DFT results

Ca2Ni6P5 in I4/mmm, No. 139 by r²SCAN → atomic volume 13.5 Å3/atom
Ba2CuUS5 in Cmc21, No. 36 by r2SCAN+rVV10 → Ba 5p orbital occupancy per atom 6.0, occupied Ba 5p band center relative to the valence band maximum -12.64 eV, Cu 3d orbital occupancy per atom 9.7, occupied Cu 3d band center relative to the valence band maximum -2.01 eV, U 6d orbital occupancy per atom 2.7, U 5f orbital occupancy per atom 2.8
C8H9BrN2O4 in P-1, No. 2 by r2SCAN+SOC → r2SCAN Eg w/ SOC 2.06 eV
Na6ZrO5 in I4mm by r²SCAN → nearest-neighbour bond length d(Zr–O) 1.99 angstrom, nearest-neighbour bond length d(Na–O) 2.23 angstrom
Nb14PtSn in Cmmm by r²SCAN → width of the photon-energy range with hyperbolic dispersion 0.00 eV, average interband ε₂ between 800 and 2500 nm 63
V2CoPtH in P4/mmm by r²SCAN → interband ε2 at 0.5 eV 61, interband ε2 at 0.75 eV 52, interband ε2 at 1 eV 46, interband ε2 at 1.25 eV 40, interband ε2 at 1.5 eV 36, interband ε2 at 2 eV 35
NiPt5Zn2 in Pbam, No. 55 by r²SCAN → total magnetic moment per atom 0.00 μB/atom
CrP2O6 in C2/c by r2SCAN+U → first-order pressure coefficient of the electronic gap -87.5 meV/GPa, calculated dE_g/d ln V 3.38 eV, calculated slope of the minimum direct gap vs. ln(V/V0) 3.38 eV, logarithmic volume derivative of the magnetic moment 0.05, bulk modulus (K) 38.6 GPa